orthorhombic Zr₃TaAu₈ (Immm, orthorhombic) was studied in r²SCAN, where its volume equals 18.1 Å³ per atom.
Within LDA, hexagonal NbZrN₂ (P6̄m2, hexagonal) (keeping the HfZrN₂ lattice) is found to have an electronic DOS in a window of about ±0.2 eV centered on the Fermi energy of 0.502 states/eV per atom.
SnMg5Se4Te2 (P3m1) was studied in WC, where its heat of formation equals -0.92 eV per atom.
cubic Cr₂AuSe₄ (Fd3̄m, cubic) (parallel spins) was studied in GGA-PBEsol, where its calculated band gap equals 0.00 eV.